{"formula": "bare Ru(0001)", "case": "N atom (bonded to 2 C and Zr, and to Ru of the surface; one of 3 alike) of intact adsorbed Zr(NMe2)4, coverage 0.99 per nm²", "xc": "r2SCAN+rVV10", "r(N-C) [Å]": 1.46, "r(N-Zr) [Å]": 2.16, "d(N–Ru_surf) [Å]": 2.22, "z − z(top heavy atom of the adsorbate-free surface) [Å]": 2.3}
{"formula": "α-cristobalite SiO2 (101) with silanol number αOH = 4.9 nm⁻² (single silanols)", "case": "surface O atom (bonded to Si, and to Al of the adsorbate; 0.3 Å below the adsorbate-free surface's top heavy atom) beside reacted Al(NEt2)3 (turned into C12H31AlN3 (with H from the slab, on O)), adsorbed at a surface density of 0.61 × 10¹⁴ per cm²", "xc": "r2SCAN+rVV10", "remark": "other products may be lower", "r(O-Si) [Å]": 1.59, "bond length between surface O and adsorbate Al [Å]": 1.75}
{"formula": "β-Si3N4(0001) with NH2 and NH coverages of 6.0 and 6.0 nm⁻²", "case": "band of the C-C stretch of CH bonded to two C and Hf (the higher in wavenumber of 2 such; 2 modes per cell) at the reacting site after the step N-H* + HfCp(NMe2)3 → N-Hf(C5H5)(NMe2)2* + HNMe2, 1.5 nm² surface cell", "xc": "rev-vdW-DF2", "remark": "not checked against measurements; the product may have lower forms", "infrared band strength per cell for out-of-plane polarisation [km/mol]": 0.0}
{"formula": "gaseous OsH", "case": "name: osmium monohydride", "xc": "CCSD(T)//ωB97X-D3(BJ)", "remark": "not checked against measurements", "IE_v [eV]": 8.14, "adiabatic IP [eV]": 8.14}
{"formula": "Cu", "sg": "Fm-3m", "case": "free-standing 0.76 nm thick (110) film, 6 atomic layers, with 5.5 F atoms/nm² adsorbed in an ordered layer on the top face", "xc": "r2SCAN meta-GGA", "remark": "this method missed its lab check on elements' work functions", "work function Φ averaged over both faces [eV]": 5.24}
{"formula": "gaseous Ni(C2Me2)(CO)2⁺", "case": "doublet, cation of: (2-butyne)dicarbonylnickel", "xc": "ωB97X-D3(BJ)", "Ni Hirshfeld charge [e]": 0.20, "Hirshfeld charge on the 2-butyne ligand [e]": 0.38, "Hirshfeld charge q(CO) of each carbonyl ligand [e]": 0.21, "Hirshfeld spin on Ni": 0.90, "Hirshfeld spin population on the 2-butyne ligand": 0.06, "Hirshfeld spin population ρs of each carbonyl": 0.02}
{"formula": "monoclinic (P21/c) ZrO2 with Ge on 3.12% of the cation sites and uncompensated vacancies on 3.12% of the O sites", "case": "stress-free, one quasi-random Zr31GeO62 cell", "xc": "r2SCAN meta-GGA", "remark": "not checked against measurements", "relative energy (polar Pca2_1 phase = 0) [meV per formula unit]": -40.0}
{"formula": "polar Pca2₁ phase of HfO2 with 3.12 cat.% Ca and compensating vacancies on 1.56% of O sites", "case": "(001) thin film, in-plane biaxial strain -1%, one Hf31CaO63 quasirandom supercell, homogeneous ferroelectric switching with the path passing through the tetragonal polymorph", "xc": "HSE06 on r2SCAN+rVV10 geometries", "remark": "not checked against measurements", "polarization switching barrier [meV per formula unit]": 62.6}
{"formula": "Si2H6/freestanding 1L-MoS2 with V_S in the top S plane at a concentration of 1 per 16 sites of that plane", "case": "adsorbed without dissociation, 0.72/nm²", "xc": "HSE06-D3//r2SCAN+rVV10", "remark": "not checked against measurements; at best metastable, as a reacted form is lower in r2SCAN+rVV10", "energy of adsorption, negative when adsorption is favorable [eV]": -0.56}
{"formula": "h-BN-like Ga0.75Sc0.25N with 8.33% Al substitution on the cation sublattice, layers constrained to be planar", "case": "zero stress, one Ga32Sc12Al4N48 special quasirandom structure (SQS)", "xc": "DFT (PBEsol)", "remark": "not checked against measurements", "relative energy with respect to the wurtzite phase [meV per formula unit]": 231.8}
{"formula": "gaseous GaEt⁺", "case": "doublet, cation of: ethylgallium", "xc": "ωB97X-D3(BJ)", "Ga Hirshfeld charge [e]": 0.74, "Hirshfeld charge of the ethyl ligand [e]": 0.26, "Hirshfeld spin on Ga": 0.42, "Hirshfeld spin population on the ethyl ligand": 0.58}
{"formula": "AuAl", "sg": "P21/m", "case": "interstitial O, cell with β = 92°", "xc": "RPBE", "remark": "not checked against measurements; a host atom left its site as it relaxed", "relative formation energy of O (most stable site = 0) under extreme Au-rich conditions, at which a native defect forms at no energy cost [eV]": 0.51, "relative formation energy of O (most stable site = 0) under extreme Al-rich conditions, at which a native defect forms at no energy cost [eV]": 1.38, "ΔEf relative to the most stable O site (midpoint chemical potentials) [eV]": 0.95}